PBEsol predicts that a (11-20)-oriented surface of trigonal RbCrVCl6 (space group P312) (6.2 Å thin film) has a valence band maximum below the vacuum level of 5.06 eV.
rev-vdW-DF2 predicts that Si substituting for Al in CoAl2 (space group P4/mmm) (1 in 16) (remark: doubtful: it includes the strain energy of another functional's geometry) has a ΔE_sub of 0.27 eV.
PBEsol gives monoclinic TaVN (space group Cm) a formation energy per atom of -1.05 eV/atom.
optB88-vdW predicts that the (101) surface of HfTa4Si3 (space group I4/mcm) (6.8 Å film) has a calculated band gap of 0.00 eV.
PBEsol gives a (001)-oriented surface of monoclinic Hf2Co3Si4 (space group P21/c) (9.6 Å thin film) a calculated band gap of 0.00 eV.
PBEsol gives a neutral I vacancy in a sheet of AcTlI (24-atom cell, from the pure elements) a formation energy E_f of 3.51 eV.
PBEsol gives monoclinic Sr4Ir2NiPtGa8 (space group Cm) a mean density of states in a window of roughly ±0.4 eV centred on EF of 0.488 states/eV per atom and an enthalpy of mixing ΔH_mix from the Amm2 end members Sr2IrPtGa4 and Sr2IrNiGa4 of 0.792 meV atom⁻¹.
DD-r²SCANH predicts that Cs2KMoCl6 (space group Fm-3m) has a largest atomic spin magnetic moment of 2.578 μ_B.
HISS gives Ti substituting for In in blue gold (AuIn2) (6.25% Ti-doped) a mean density of states in a window of roughly ±0.4 eV centred on EF of 0.315 states/eV per atom.
HSE06 predicts that I substituting for S (site 1 of 4) in 8H-ZnS (1/32 substitution) (remark: doubtful: it includes the strain energy of another functional's geometry) has a ΔE_sub of 2.96 eV.
r²SCAN+SOC gives the (110) surface of CaSn2S5 (space group P-1) (7.7 Å film) (remark: doubtful: it includes the strain energy of another functional's geometry) a surface energy per unit area of 0.25 J/m2.
GW (G0W0@PBEsol) gives orthorhombic TiSn3O8 (space group Immm) a calculated band gap of 3.68 eV.